{"compound": "Ba2SnZrO6", "space_group": "P4/mmm", "method": "GGA-PBEsol", "lowest optical phonon at the zone centre (negative if imaginary) [cm⁻¹]": 83.44, "mean electronic relative permittivity": 4.769, "long-wavelength refractive index (mean over directions)": 2.184, "birefringence (extraordinary less ordinary index)": 0.006}
{"compound": "Co2PtNi", "space_group": "C2/m", "method": "MACE-MPA-0 (machine-learned potential)", "lowest optical phonon at the zone centre (negative if imaginary) [cm⁻¹]": 108.6}
{"compound": "TiVO4", "space_group": "R-3m", "method": "CHGNet 0.3.0 (machine-learned potential)", "lowest optical phonon at the zone centre (negative if imaginary) [cm⁻¹]": -173.4}
{"compound": "MgZnO2", "space_group": "R-3m", "system": "(0001) plane strained biaxially by -2.4%", "method": "GGA-PBE", "lowest optical phonon at the zone centre (negative if imaginary) [cm⁻¹]": 161.8, "mean electronic relative permittivity": 3.986, "long-wavelength refractive index (mean over directions)": 1.996, "birefringence (extraordinary less ordinary index)": 0.010}
{"compound": "TiSi", "space_group": "Cmmm", "method": "GGA-PBEsol", "lowest optical phonon at the zone centre (negative if imaginary) [cm⁻¹]": 143.5}
{"compound": "Ba3ZrHf2O9", "space_group": "P4/mmm", "system": "(001) plane strained biaxially by +1%", "method": "GGA-PBEsol", "lowest optical phonon at the zone centre (negative if imaginary) [cm⁻¹]": 62.48, "mean electronic relative permittivity": 4.791, "long-wavelength refractive index (mean over directions)": 2.189, "birefringence (extraordinary less ordinary index)": 0.003}
{"compound": "AuBiBr4", "space_group": "Cmmm", "method": "PBE+D3(BJ)", "lowest optical phonon at the zone centre (negative if imaginary) [cm⁻¹]": -31.72}
{"compound": "ZrTa3Si4", "space_group": "Pmm2", "method": "PET-OMAD-S (machine-learned potential)", "lowest optical phonon at the zone centre (negative if imaginary) [cm⁻¹]": 22.49}
{"compound": "H2ZrMoO6", "space_group": "R-3", "method": "SevenNet-l3i5 (machine-learned potential)", "lowest optical phonon at the zone centre (negative if imaginary) [cm⁻¹]": -1532}
{"compound": "YAlBN3", "space_group": "P3m1", "method": "PET-OMat-S (machine-learned potential)", "lowest optical phonon at the zone centre (negative if imaginary) [cm⁻¹]": -165.5}
{"compound": "GaB3SbN3", "space_group": "R3m", "method": "PET-OMat-S (machine-learned potential)", "lowest optical phonon at the zone centre (negative if imaginary) [cm⁻¹]": 184.3}
{"compound": "Mg2SSe", "space_group": "P4/mmm", "system": "under uniaxial strain of +0.75% in the [110] direction", "method": "GGA-PBE", "lowest optical phonon at the zone centre (negative if imaginary) [cm⁻¹]": 106.7}
{"compound": "AgAlS2", "space_group": "P3m1", "system": "under uniaxial strain of +1% in the [1-100] direction", "method": "r²SCAN", "lowest optical phonon at the zone centre (negative if imaginary) [cm⁻¹]": 33.80, "mean electronic relative permittivity": 6.793, "long-wavelength refractive index (mean over directions)": 2.606, "observed": "unstrained AgAlS2 (chalcopyrite, I-42d): refractive index 2.3"}
{"compound": "Sn3Si5", "space_group": "P-43m", "method": "GGA-PBEsol", "lowest optical phonon at the zone centre (negative if imaginary) [cm⁻¹]": 64.83}
{"compound": "Cs2IBr", "space_group": "Fm-3m", "system": "(001) plane strained biaxially by -1.6%", "method": "GGA-PBEsol", "lowest optical phonon at the zone centre (negative if imaginary) [cm⁻¹]": 53.92, "mean electronic relative permittivity": 3.372}
{"compound": "La2CoFeO6", "space_group": "P4/mmm", "method": "SevenNet-l3i5 (machine-learned potential)", "lowest optical phonon at the zone centre (negative if imaginary) [cm⁻¹]": -25.24}